Simulation summary

## monoclinic Cs2Er2PaS6 (C2/m, no. 12)
r2SCAN+rVV10 results
remark: 4f levels left out
convex hull distance ΔE_hull: 0.0 meV/atom
density: 5.01 g/cm3
net magnetic moment excluding 4f moments: 1 μB per formula unit
formation energy E_f calculated with spin–orbit coupling (SOC): -2.100 eV atom⁻¹